Zn6AgTi7O21 (space group R3) (far pair) was studied in r2SCAN+D3(BJ), where its total spin moment ms of the cell equals 2 Bohr magnetons, its largest local magnetic moment (spin contribution) equals 0.726 Bohr magnetons and its pair interaction energy (negative = attractive) equals -0.270 eV.
Within PBEsol, the point defect v_{As}⁰ (next to 4 B) in rhombohedral Ga₂AlB₂As₅ (space group #160) (30-atom cell) (remark: doubtful) is found to have a total spin moment ms of the cell of 0.125 Bohr magnetons and a largest local magnetic moment (spin contribution) of 0.023 Bohr magnetons.
Within PBEsol, a neutral H vacancy in Cs3H2F (space group P-3m1) (24-atom cell) is found to have a total spin moment ms of the cell of 1 Bohr magnetons and a largest local magnetic moment (spin contribution) of 0.023 Bohr magnetons.
Within r2SCAN+D3(BJ), the point defect Br_{Te} in trigonal Ca₂TeCl₂ (space group #164) (1 in 6) (remark: doubtful) is found to have a total spin moment ms of the cell of 1 Bohr magnetons.
Within MVS, the point defect Yᵢ⁰ in rhombohedral RbYIn₂I₆ (space group #146) (30-atom cell) is found to have a total spin moment ms of the cell of 1 Bohr magnetons and a largest local magnetic moment (spin contribution) of 0.290 Bohr magnetons.
The point defect Bi_{Pt} in tetragonal Sr₂TiPtO₆ (space group #87) (1 in 4) was studied in vdW-DF2 (remark: doubtful), where its total spin moment ms of the cell equals 0.105 Bohr magnetons and its largest local magnetic moment (spin contribution) equals 0.022 Bohr magnetons.
A neutral Pb-on-I antisite (site 1 of 3) in Pb4AsI5 (space group P-1) (30-atom cell) was studied in PBEsol (remark: doubtful: the moment doesn't fit the electron count, so bands are partly filled on this k-mesh), where its total spin moment ms of the cell equals 0.791 Bohr magnetons and its largest local magnetic moment (spin contribution) equals 0.269 Bohr magnetons.
Within rev-vdW-DF2, the point defect Sn_{Te} in beta-tellurium trioxide (1 in 8) is found to have a total spin moment ms of the cell of 1.999 Bohr magnetons and a largest local magnetic moment (spin contribution) of 0.154 Bohr magnetons.
Within BEEF-vdW, the point defect As_{Zn} in ZnTe (zinc telluride) (1 in 27) (remark: doubtful: the moment doesn't fit the electron count, so bands are partly filled on this k-mesh) is found to have a total spin moment ms of the cell of 0.748 Bohr magnetons and a largest local magnetic moment (spin contribution) of 0.174 Bohr magnetons.
The point defect v_{Ga}⁰ (next to 3 As and 1 P) in monoclinic Ga₃Al₃PAs₅ (space group #6) (24-atom cell) was studied in LAK (remark: doubtful: the moment doesn't fit the electron count, so bands are partly filled on this k-mesh), where its total spin moment ms of the cell equals 1.138 Bohr magnetons and its largest local magnetic moment (spin contribution) equals 0.315 Bohr magnetons.
Within PBEsol, a neutral Ga vacancy (site 2 of 5) in InGa5P6 (space group Pm) (24-atom cell) (remark: doubtful) is found to have a total spin moment ms of the cell of 0.353 Bohr magnetons and a largest local magnetic moment (spin contribution) of 0.061 Bohr magnetons.
Within PBEsol, the point defect Sn_{Sc} (site 2 of 2) in cubic scandia (1 in 16) is found to have a total spin moment ms of the cell of 1 Bohr magnetons and a largest local magnetic moment (spin contribution) of 0.203 Bohr magnetons.